Formula & System & Theory & Remark & Energy of the molecular precursor state relative to the gas-phase molecule plus the empty glass [eV] \\
\hline
organosilicate glass (SiCOH) with one methyl group to three Si (modelled as Si30C10O55H30) & reaction Si-O + CH3OH → Si-OCH3 + H-O of one molecule with one Si-O bond, at one 1.63 Å bond picked for a low product, with the attacked Si bonded to 3 O and 1 C, and the leaving O to 2 Si at an angle of 151° to the bond & PBE0-D3(BJ) on r²SCAN+rVV10 geometries & not checked against measurements; the glass is a bond-switching model & -0.10 \\